First-principles data

[ωB97M-V/SMD//B3LYP-D4 with no outer waters] aqueous [Zn(C2H5O7P2)(H2O)4]⁻, octahedral, singlet, ligand bound by 2 phosphoryl O, protonated at alcohol O and phosphoryl O; ligand, in any protonation state: 1-hydroxyethane-1,1-diphosphonate: intrinsic atomic orbital (IAO) charge of the Zn atom = 1.56 e, intrinsic atomic orbital charge on the 1-hydroxyethane-1,1-diphosphonate ligand = -2.61 e, mean net charge per inner-sphere water molecule in the intrinsic atomic orbital basis = 0.01 e, IAO charge on the most positive H = 0.431 e
[ωB97M-V/SMD//B3LYP-D4 with no outer waters] [Zn(C₅H₇O₂)(OH)(H₂O)₃] species in an aqueous medium, octahedral, singlet, ligand bound by 2 carbonyl O; ligand, in any protonation state: acetylacetonate: intrinsic atomic orbital (IAO) charge of the Zn atom = 1.54 e, intrinsic atomic orbital charge on the acetylacetonate ligand = -0.82 e, mean net charge per inner-sphere water molecule in the intrinsic atomic orbital basis = 0.04 e, q_IAO(OH ligand) = -0.85 e, IAO charge on the most positive H = 0.424 e
[ωB97M-V/SMD//B3LYP-D4 with no outer waters] aqueous [Zn(C6H6O7)(H2O)3], octahedral, singlet, ligand bound by 1 alcohol OH and 2 carboxyl O, protonated at carboxyl O and coordinated alcohol O; ligand, in any protonation state: citrate: intrinsic atomic orbital (IAO) charge of the Zn atom = 1.57 e, intrinsic atomic orbital charge on the citrate ligand = -1.77 e, mean net charge per inner-sphere water molecule in the intrinsic atomic orbital basis = 0.07 e, IAO charge on the most positive H = 0.436 e
[ωB97M-V/SMD//B3LYP-D4 with no outer waters] [Zn(C₄H₅NO₄)(H₂O)₃] species in an aqueous medium, octahedral, singlet, ligand bound by 1 amine N and 2 carboxyl O; ligand, in any protonation state: iminodiacetate: intrinsic atomic orbital (IAO) charge of the Zn atom = 1.55 e, intrinsic atomic orbital charge on the iminodiacetate ligand = -1.74 e, mean net charge per inner-sphere water molecule in the intrinsic atomic orbital basis = 0.06 e, IAO charge on the most positive H = 0.433 e
[ωB97M-V/SMD//B3LYP-D4 with no outer waters] aqueous [Zn(C2H6O2)(H2O)4]²⁺, octahedral, singlet, ligand bound by 2 alcohol OH, protonated at coordinated alcohol O ×2; ligand, in any protonation state: ethylene glycol: intrinsic atomic orbital (IAO) charge of the Zn atom = 1.57 e, intrinsic atomic orbital charge on the ethylene glycol ligand = 0.14 e, mean net charge per inner-sphere water molecule in the intrinsic atomic orbital basis = 0.07 e, IAO charge on the most positive H = 0.438 e
[ωB97M-V/SMD//B3LYP-D4 with no outer waters] [Zn(C₂H₃N₄)(H₂O)₅]⁺(aq), octahedral, singlet, ligand bound by 1 ring N; ligand, in any protonation state: 3-amino-1,2,4-triazole: intrinsic atomic orbital (IAO) charge of the Zn atom = 1.55 e, intrinsic atomic orbital charge on the 3-amino-1,2,4-triazole ligand = -0.70 e, mean net charge per inner-sphere water molecule in the intrinsic atomic orbital basis = 0.03 e, IAO charge on the most positive H = 0.434 e
[ωB97M-V/SMD//B3LYP-D4 with no outer waters] [Zn(P₂O₇)(H₂O)₄]²⁻(aq), octahedral, singlet, ligand bound by 2 phosphoryl O; ligand, in any protonation state: pyrophosphate: intrinsic atomic orbital (IAO) charge of the Zn atom = 1.56 e, net charge on the P₂O₇ ligand from IAO population analysis = -3.57 e, mean net charge per inner-sphere water molecule in the intrinsic atomic orbital basis = 0.00 e, IAO charge on the most positive H = 0.430 e
[ωB97M-V/SMD//B3LYP-D4 with no outer waters] [Zn(HSO₄)(H₂O)₅]⁺(aq), octahedral, singlet, ligand bound by 1 sulfuryl O, protonated at sulfuryl O; ligand, in any protonation state: sulfate: intrinsic atomic orbital (IAO) charge of the Zn atom = 1.57 e, intrinsic atomic orbital charge on the hydrogen sulfate ligand = -0.93 e, mean net charge per inner-sphere water molecule in the intrinsic atomic orbital basis = 0.07 e, IAO charge on the most positive H = 0.442 e